DFT results

According to r²SCAN+rVV10, the reaction O-H* + SiHMe3 → O-SiMe3* + H2 (first ligand exchange) on α-cristobalite SiO₂(101) surface with 4.9 single silanol groups/nm² (1.63 nm² cell) has a H···H distance at the TS (bond formation) of 0.88 Å, a saddle-point distance R(Si···O) of the bond formed in the reaction of 2.19 Å, a TS bond length of the scissile O-H bond of 1.41 Å, a TS bond length of the scissile Si-H bond of 1.74 Å and a lower limit of the transition-state imaginary vibrational frequency of 780 1/cm.